## RhCoAl (No. 69)
DFT-r2SCAN results
electronic density of states near the Fermi level (within about 0.2 eV): 0.647 states/eV per atom
spin polarization near EF: -34.00 %
highest spin moment of any atom: 1.973 Bohr magnetons

## Cu5AgP (P4/mmm)
DFT-PBEsol results
electronic density of states near the Fermi level (within about 0.2 eV): 0.328 states/eV per atom

## Ti2GaC (R3m)
DFT-r2SCAN results
electronic density of states near the Fermi level (within about 0.2 eV): 0.292 states/eV per atom
mean Fermi velocity ⟨vF⟩: 4.760 10⁵ m/s

## hafnium tritelluride (No. 129)
DFT-r2SCAN results
remark: doubtful
electronic density of states near the Fermi level (within about 0.2 eV): 0.615 states/eV per atom

## Cd4Bi2O (I4/mmm), on the lattice of Ca4Bi2O
mBEEF results
electronic density of states near the Fermi level (within about 0.2 eV): 0.408 states/eV per atom

## Nb3CrAl2Ge2 (No. 156)
MS0 results
remark: not the ground state
electronic density of states near the Fermi level (within about 0.2 eV): 0.536 states/eV per atom
spin polarization near EF: -2.73 %
highest spin moment of any atom: 3.467 Bohr magnetons

## LaCuGe (No. 187), under biaxial strain of +1.5% in the (0001) plane
WC results
electronic density of states near the Fermi level (within about 0.2 eV): 0.653 states/eV per atom
mean Fermi velocity ⟨vF⟩: 2.618 10⁵ m/s
E(ε) − E(0): 5.434 meV/atom
mean in-plane stress (negative in compression): 2.584 GPa

## ZrV2C2 (No. 71)
DFT (LDA) results
electronic density of states near the Fermi level (within about 0.2 eV): 0.384 states/eV per atom

## PbSi3CGe3 (No. 156)
SCAN+rVV10 results
electronic density of states near the Fermi level (within about 0.2 eV): 0.075 states/eV per atom

## TaW6Ru (No. 123)
rev-vdW-DF2 results
electronic density of states near the Fermi level (within about 0.2 eV): 0.709 states/eV per atom

## ScTiNi2 (P4/mmm)
DFT-r2SCAN results
electronic density of states near the Fermi level (within about 0.2 eV): 0.890 states/eV per atom
mean Fermi velocity ⟨vF⟩: 3.543 10⁵ m/s

## Fe6NO (No. 148)
DFT-HSE06 results
electronic density of states near the Fermi level (within about 0.2 eV): 0.308 states/eV per atom
spin polarization near EF: -27.99 %
highest spin moment of any atom: 3.281 Bohr magnetons

## rock-salt GaTe (Fm-3m), -0.75% uniaxial strain along [001]
rSCAN results
electronic density of states near the Fermi level (within about 0.2 eV): 0.390 states/eV per atom
mean Fermi velocity ⟨vF⟩: 11.50 10⁵ m/s
E(ε) − E(0): 0.215 meV/atom
uniaxial tensile stress (negative in compression): -0.488 GPa

## Mg4ScSe5 (No. 139)
DFT-r2SCAN results
electronic density of states near the Fermi level (within about 0.2 eV): 0.233 states/eV per atom

## Mo2ReS4Se2 (Cm), -0.75% biaxial strain in the (001) plane
r2SCAN+D3(BJ) results
remark: doubtful: the average over energy may be far from the value at the Fermi level itself, and can even change the other way
electronic density of states near the Fermi level (within about 0.2 eV): 0.546 states/eV per atom

## Pd2Si (P-62m), -1% biaxial strain in the (11-20) plane
DFT-r2SCAN results
electronic density of states near the Fermi level (within about 0.2 eV): 0.197 states/eV per atom
E(ε) − E(0): 1.320 meV/atom
mean in-plane stress (negative in compression): -1.546 GPa